DFT results

Sc2O3 (P63cm) by r²SCAN => magnetic moment 0.0 Bohr magnetons per atom